Calculated properties

With GFN1-xTB (tight binding), we obtain for SbB4N5 (I-4) an effective mass of electrons of 1.65 m_e.

Calculations on Zr3PdSi3 (C2/m) (+4.5% biaxial strain in the (001) plane, other dimensions held) with N12 yield a density of electronic states g(E) within roughly 0.4 eV on either side of the Fermi level of 0.511 states/eV per atom.

With r²SCAN, we obtain for WCo2Pt (P4/mmm) (remark: doubtful: a missing or small moment may come from starting with too little spin, or none) a bulk modulus K of 304 GPa.

Calculations on Cd6Zn2Se5Te3 (P3m1) with PET-MAD-S 1.6 (machine-learned potential) (remark: without LO-TO splitting) yield a highest Γ-point phonon frequency of 224 cm-1.

With r²SCAN, we obtain for Ti2MnPt2CoAl2 (C2) (remark: not the ground state; doubtful) a volume of 13.8 Å^3/atom.

With v2-sregTM, we obtain for CuBS2 (P21) (+0.75% uniaxial strain along [001]) (remark: doubtful) an effective mass of electrons of 1.02 m_e.

Calculations on Hf3Pd (Pm-3n) with r2SCAN+rVV10 yield a formation energy of -0.27 eV per atom.

Calculations on Mn3Pt (P-4m2) with r²SCAN yield a net magnetic moment μ of 0.00 μ_B/atom.

Calculations on C7H7NO2Se4 (P21/c) with rVV10 yield a formation energy of -0.10 eV per atom.

With PET-MAD-S 1.6 (machine-learned potential), we obtain for CsNaPo (P4/nmm) a volume of 42.5 Å^3/atom.

With GGA-PBEsol, we obtain for TiGeO4 (I41/amd) (on the lattice of ZrGeO4) a c13 of 99.44 GPa, a c33 of 338.2 GPa, a c44 of 37.71 GPa, a νH of 0.295 and a longitudinal wave speed cL in a polycrystal of 6.309 km/s.

Calculations on PbIn2O4 (Fd-3m) (on the lattice of CaIn2O4) with GGA-PBEsol yield a bulk modulus K of 170 GPa.

Calculations on HfAgZn2 (Fm-3m) with vdW-DF-cx yield a density of electronic states g(E) within roughly 0.2 eV on either side of the Fermi level of 0.455 states/eV per atom, an avg. Fermi velocity vF of 5.300 10⁵ m/s, a shear modulus (VRH average) of 38.91 GPa, a Young's modulus (Voigt–Reuss–Hill average) of 104.7 GPa, a c11 of 135.6 GPa and a c12 of 101.1 GPa.

Calculations on Cu3Au-type VPt3 (at 6 GPa) with v2-sregTM yield a net magnetic moment μ of 0.32 μ_B/atom. Experiment gives VPt3 (Cu3Au type, Pm-3m) at ambient pressure a saturation moment per atom of 0.0253 μB (atomically ordered).

With r²SCAN, we obtain for HfSi3Se8 (C2/m) a density of electronic states g(E) within roughly 0.4 eV on either side of the Fermi level of 0.143 states/eV per atom.

Calculations on Fe2PtGa3 (P4/mmm) with SevenNet-0 (machine-learned potential) yield a c44 of 48.09 GPa, a νH of 0.363, a longitudinal wave speed cL in a polycrystal of 3.852 km/s, a transverse wave speed cT in a polycrystalline solid of 1.784 km/s and an elastic-constant Debye temperature TD of 251.8 K.

With HSE, we obtain for MgTaAu6 (P4/mmm) (+2.4% biaxial strain in the (100) plane, other dimensions held) a density of electronic states g(E) within roughly 0.2 eV on either side of the Fermi level of 0.428 states/eV per atom, a strain-induced change in total energy of 15.72 meV/atom and a mean biaxial stress (tension positive) of 5.487 GPa.

With r²SCAN, we obtain for sigma-Ta2Al (P42/mnm) (+0.5% uniaxial strain along [100]) a volume of 17.0 Å^3/atom.

With AM05, we obtain for Ir2Pt7 (P-31m) a density of electronic states g(E) within roughly 0.2 eV on either side of the Fermi level of 1.614 states/eV per atom.

Calculations on C2H8IN (C2/m) with r2SCAN+D4 yield a formation energy of -0.32 eV per atom.

Calculations on PtMoSe4 (C2/m) with rev-vdW-DF2 yield a density of electronic states g(E) within roughly 0.2 eV on either side of the Fermi level of 0.544 states/eV per atom, a shear modulus (VRH average) of 26.19 GPa, a Young's modulus (Voigt–Reuss–Hill average) of 66.45 GPa and a νH of 0.269.

With r²SCAN, we obtain for Sr2HfAsO6 (P21/c) a formation energy of -2.84 eV per atom.

With PBEsol+DMFT, we obtain for MoZnO2 (R-3m) a largest long-lived d-shell local moment in the paramagnetic state of 0.119 μB, a largest instantaneous d-shell magnetic moment of 1.641 μB and a m*/m_band of 1.118.

With r²SCAN, we obtain for Si5S6 (C2/m) (remark: doubtful) a mean distance to the closest neighbouring atom of 2.346 Å, a shortest Si–neighbor distance in the first coordination shell of 2.332 Å and a maximum first-shell bond length around silicon of 2.793 Å.